| formula | case | method | remark | activation energy for reaction out of the adsorbed state from the Arrhenius equation at 250 °C [eV] | log10 of the rate constant from the adsorbed state in s⁻¹ at 250 °C |
|---|---|---|---|---|---|
| amorphous HfO2 with 6.7 OH per nm² | reaction O-H* + Hf(OiPr)4 → O-Hf(OiPr)3* + iPrOH (Hf(OiPr)4 = tetraisopropoxohafnium) at a full inhibitor layer of bis(dimethylamino)dimethylsilane (bound by SiMe2(NMe2)2 + H* → SiC4H12N* + C2H7N; 1.7 per nm²), less one molecule per cell,, 1.19 nm² cell, gas at 10 Pa | transition-state theory on HSE06-D3(BJ)//r2SCAN+rVV10 | not checked against measurements; crowded by its periodic images; one patch of a glass that a learned potential made; with estimated vibrations | 0.33 | 10.0 |